Computed values

When an isolated pair of neutral Ni and Cd atoms (lowest electronic state found, relative to the separate atoms) is calculated with scalar-relativistic Hartree-Fock (remark: not checked against measurements), the V(r = 0.3 Å) is 8470.2 eV, the V(r = 0.35 Å) is 5698.3 eV, the V(r = 0.4 Å) is 3962.0 eV, the V(r = 0.45 Å) is 2857.9 eV, the V(r = 0.5 Å) is 2073.2 eV and the V(r = 0.6 Å) is 1085.9 eV.